Cu6 Ti2 W1 [P6/mmm], under 4.5 GPa pressure by SCAN+rVV10 -> volume 12 Å³/atom
Ag3 Au1 Ti3 [Cmmm], -1.6% (010) biaxial strain by DFT-PBEsol -> net moment 0.1 μB/atom